compound & space group & system & functional & remark & result \\
\hline
La$_{2}$Sn$_{2}$O$_{7}$ & Fd$\bar{3}$m & O-site C (next to 2 Sn), 1 in 28 & HSE & - & lattice constant a 10.74 Å; mean distance from the doped site to its 2 nearest neighbours 2.117 Å; change in volume per atom 1.223 % \\
La2YLu3O9 & P3m1 & - & rev-vdW-DF2 & doubtful: it includes the strain energy of another functional's geometry & formation energy -3.66 eV per atom \\
A15 Nb$_{3}$Si & - & Nb-site Ca, 1 in 24 & r2SCAN+SOC & - & substitution energy 2.43 eV \\
CaZnSi$_{2}$N$_{4}$ & I$\bar{4}$ & - & HSE & - & calculated band gap 4.13 eV \\